Simulation summary

formula & space group & case & theory & remark & result \\
\hline
α-quartz SiO2 & P3221 & Al on Si's site next to C on Si's site, charge 0, spin 1/2, about C1 symmetry, nucleus: Al with 4 O at 1.70 to 1.84 Å, part of the defect, 3.62 Å from the atom with the most spin & HSE06 hybrid DFT & the isotropic part lacks core polarization & a$_{iso}$(²⁷Al) -0.22 MHz; axial part b of the aluminum-27 hyperfine interaction (A∥ = A$_{iso}$ + 2b) 0.44 MHz \\
amorphous InGaZnO$_4$ cooled from the melt at 270 K/ps & - & O atom (bonded to 2 In and 2 Ga at 1.90 to 2.30 Å), sample 1, generated by quenching, no defect introduced & HSE06 on r²SCAN geometries & such values missed their lab check; a learned potential made the glass & ¹⁷O QCC (C_Q) 1.17 MHz \\